Q: What does r²SCAN give for RuNi$_{3}$Si$_{4}$ (space group Pm)?
A: The ρ$_{calc}$ is 6.57 g/cm³, the formation energy ΔE$_{cp}$ relative to the most competing phases is 6 meV/atom, the atomization energy per atom is 5.38 eV/atom and the DOS at the Fermi level is 0.20 per eV per atom.

Q: What does r²SCAN give for Zr3Sn4Sb2 (space group C2)?
A: The ρ$_{calc}$ is 8.04 g/cm³, the formation energy ΔE$_{cp}$ relative to the most competing phases is 20 meV/atom, the atomization energy per atom is 4.40 eV/atom and the DOS at the Fermi level is 0.33 per eV per atom.

Task: estimate the r2SCAN+rVV10 result for gamma-molybdenum monocarbide (space group P$\bar{6}$m2).
Answer: ρ$_{calc}$ 8.71 g/cm³, formation energy ΔE$_{cp}$ relative to the most competing phases -79 meV/atom, atomization energy per atom 7.04 eV/atom and DOS at the Fermi level 0.19 per eV per atom
Experimentally, MoC (P-6m2) has a density of 8.65 g/cm³ (γ, hexagonal).

Task: estimate the r2SCAN+rVV10 result for Mg$_{3}$Se$_{2}$S (space group Cc).
Answer: ρ$_{calc}$ 2.93 g/cm³, formation energy ΔE$_{cp}$ relative to the most competing phases 39 meV/atom and atomization energy per atom 3.83 eV/atom

Q: What does r²SCAN give for Tm2AlSi2 (space group Immm)?
A: The ρ$_{calc}$ is 7.21 g/cm³, the formation energy ΔE$_{cp}$ relative to the most competing phases is -7 meV/atom and the DOS at the Fermi level is 0.45 per eV per atom.

Task: estimate the r²SCAN result for TeSO5 (space group P-1).
Answer: ρ$_{calc}$ 4.12 g/cm³, formation energy ΔE$_{cp}$ relative to the most competing phases -14 meV/atom and atomization energy per atom 3.98 eV/atom

Task: estimate the r2SCAN+rVV10 result for Zr$_{3}$Ba$_{2}$S$_{8}$ (space group C2/m).
Answer: ρ$_{calc}$ 3.76 g/cm³, formation energy ΔE$_{cp}$ relative to the most competing phases 52 meV/atom and atomization energy per atom 5.64 eV/atom

Q: What does r²SCAN give for ScAl53N54 (space group R3)?
A: The ρ$_{calc}$ is 3.28 g/cm³, the formation energy ΔE$_{cp}$ relative to the most competing phases is 12 meV/atom and the atomization energy per atom is 5.82 eV/atom.

Task: estimate the r²SCAN result for Hf$_{3}$ScN (space group Pm$\bar{3}$m).
Answer: ρ$_{calc}$ 10.76 g/cm³, formation energy ΔE$_{cp}$ relative to the most competing phases 162 meV/atom, atomization energy per atom 6.30 eV/atom and DOS at the Fermi level 0.99 per eV per atom

Task: estimate the r²SCAN result for Cu$_{4}$Li$_{5}$P$_{6}$ (space group Immm).
Answer: ρ$_{calc}$ 3.74 g/cm³, formation energy ΔE$_{cp}$ relative to the most competing phases -21 meV/atom, atomization energy per atom 3.44 eV/atom and DOS at the Fermi level 0.22 per eV per atom

Task: estimate the r²SCAN result for Ni2Ga3 (space group P-3m1).
Answer: ρ$_{calc}$ 7.98 g/cm³, atomization energy per atom 3.99 eV/atom and DOS at the Fermi level 0.259 per eV per atom

Q: What does PBEsol give for Sc$_{2}$AsSe (space group R$\bar{3}$m)?
A: The ρ$_{calc}$ is 5.12 g/cm³, the formation energy ΔE$_{cp}$ relative to the most competing phases is 7 meV/atom and the DOS at the Fermi level is 0.41 per eV per atom.

Task: estimate the r2SCAN+rVV10 result for MnPb$_{15}$S$_{48}$ (space group P1).
Answer: ρ$_{calc}$ 4.78 g/cm³, formation energy ΔE$_{cp}$ relative to the most competing phases 89 meV/atom and atomization energy per atom 3.35 eV/atom

Task: estimate the r²SCAN result for Rh$_{4}$ThB$_{4}$ (space group P4$_{2}$/nmc).
Answer: ρ$_{calc}$ 10.51 g/cm³, formation energy ΔE$_{cp}$ relative to the most competing phases 46 meV/atom, atomization energy per atom 6.46 eV/atom and DOS at the Fermi level 0.35 per eV per atom

Q: What does r2SCAN+rVV10 give for Tm$_{4}$AsS$_{3}$ (space group Pm$\bar{3}$m)?
A: The ρ$_{calc}$ is 8.56 g/cm³, the formation energy ΔE$_{cp}$ relative to the most competing phases is 2 meV/atom and the DOS at the Fermi level is 0.35 per eV per atom.

Q: What does r2SCAN+rVV10 give for Ga$_{2}$Si$_{2}$O$_{7}$ (space group P2$_{1}$/c)?
A: The ρ$_{calc}$ is 4.29 g/cm³, the formation energy ΔE$_{cp}$ relative to the most competing phases is 28 meV/atom and the atomization energy per atom is 5.85 eV/atom.